clean (111) surface of copper, C atom (in C4CoO4; bonded to O and Co; one of 2 alike) of reacted Co2(CO)8 (split into 2 × C4CoO4 (on Cu)), adsorption density 1.14 nm⁻²
functional: r2SCAN on r2SCAN+rVV10 geometries
remark: other products may be lower
Bader charge of C (ground state): 1.05 e
Bader charge of C (with the core hole, counting its charge): 0.39 e
adsorbate's gain of Bader electrons with the core hole (which overstates the charge transfer): 0.92

reaction CHNH$_{2}$* → NH$_{2}$* + CH* on Al/Cu-terminated θ-CuAl$_{2}$(101)
functional: RPBE//rev-vdW-DF2
remark: not checked against measurements
reaction energy (each species adsorbed separately): -0.56 eV

α-cristobalite SiO2(101) with 4.9 single silanols per nm², reaction O-GaEt2* + NH2 → O-GaEt(CH2CH2)* + NH3 (hydrogen abstraction by a radical; following O-H* + GaEt3 → O-GaEt2* + C2H6; the grafted Ga is bonded to one O and one OH of the surface), 1.63 nm² cell
functional: RPBE//r2SCAN+rVV10
remark: not checked against measurements; no other adsorption site was searched
adsorption energy before reaction (negative if bound): -0.23 eV

TaI$_{5}$* dissociation to TaI$_{4}$* + I* over Al-precovered, Al-terminated Al$_{3}$Ta(110) (17.2 adatoms/nm²), A = 1.4 nm²
functional: optB88-vdW//rev-vdW-DF2
remark: the same calculation in rev-vdW-DF2 missed its lab check on clean surfaces' barriers; the surface itself rearranges
activation barrier from the adsorbed reactant: 0.24 eV

reaction SiClN(C(CH$_{3}$)(NCH$_{3}$))(CH$_{3}$)* → SiN(C(CH$_{3}$)(NCH$_{3}$))(CH$_{3}$)* + Cl* on Sc/Si-terminated ScSi(010) (axes c < a < b)
functional: r2SCAN+rVV10//rev-vdW-DF2
remark: not checked against measurements
reaction energy (each species adsorbed separately): -1.26 eV

amorphous Al$_{2}$O$_{3}$ with fluorine, reconstructed, one impact of a neutral 5 eV H atom, incidence normal to the surface, impact site 0.1 Å from the uppermost Al atom, passing 0.84 Å from F sitting 1.3 Å above the top and 0.10 Å from Al sitting at the top, target at 0 K, taken at the strongest force on the projectile
functional: r2SCAN+rVV10 on r2SCAN geometries
remark: not checked against measurements; one trajectory, not a mean; a learned potential made the glass
potential energy (relative to the slab at rest and the projectile far away): 2.32 eV

Re(0001) with 3.8×10¹⁴ cm⁻² Cl adsorbed on the terrace, etch step *ReCl2 + *Cl → ReCl3(g) (the Re is an adatom, and takes Cl from the terrace), cell area 1.05 nm²
functional: rev-vdW-DF2//r2SCAN+rVV10
remark: not checked against measurements
reaction energy (to the adsorbed products, before desorption): 0.78 eV

H transfer from adsorbed CH$_{3}$CH(CH$_{3}$)NCCH$_{3}$ to the Ni/Si-terminated NiSi(010) surface (unit cell with b < a < c) to give CH$_{3}$CH(CH$_{3}$)NCCH$_{2}$* and H*
functional: rev-vdW-DF2
remark: this method missed its lab check
activation barrier from the adsorbed reactant: 0.94 eV

Al-for-Si substitution at the commensurate tetragonal MoSi$_{2}$(110)/β-Si$_{3}$N$_{4}$(0001) interface, 1 solute per 0.53 nm², 3:1 surface unit cell match, twist angle 29.9°, Si$_{3}$N$_{4}$ strain 3.1% and 2.8%
functional: r2SCAN
remark: not checked against measurements; an idealized interface, with no sites tried inside the Si3N4
segregation energy from a substitutional site in bulk MoSi2 (negative if bound) (most stable site): -0.08 eV

amorphous indium gallium zinc oxide with an atomic ratio of In:Ga:Zn = 1:4:1, O atom (bonded to 2 Ga; 2.85 Å from the defect) at an O vacancy holding one H (charge -1; as H on metal; the missing O was bonded to 3 Ga; nearest metals Ga at 1.7 Å, Ga at 1.7 Å, Ga at 1.7 Å, Ga at 3.5 Å and Ga at 3.7 Å)
functional: HSE06 on r2SCAN geometries
remark: such values missed their lab check; a learned potential made the glass; metals trap two of the electrons, and in HSE06 such forms are almost never as stable as charge +1
quadrupole coupling C_Q of ¹⁷O: -6.18 MHz

cubic yttrium oxide in Ia$\bar{3}$, cubic, Bi incorporated on the Y sublattice, 6-fold O-coordinated Y site, mean distance 2.28 Å, total magnetic moment 0 μB for q = 0 and 1 μB for q = -1
functional: HSE06
remark: one charge is never the lowest (negative U); such energies were too low in their lab check
vertical photoionization energy (electron release from charge -1): 2.23 eV

4H-silicon carbide, complex of antisite C on the Si sublattice and Mg incorporated on the Si sublattice, 4H polytype, charge +1, spin 3/2, on the hexagonal site of Si and the quasi-cubic site of Si, about Cs symmetry, nucleus: Mg with 4 C at 2.13 to 2.24 Å, part of the defect, 3.02 Å from the atom with the most spin
functional: HSE06
remark: the isotropic part lacks core polarization
principal ²⁵Mg hyperfine value (smallest in size): 7.61 MHz
principal ²⁵Mg hyperfine value (middle in size): 8.11 MHz
principal ²⁵Mg hyperfine value (largest in size): 10.6 MHz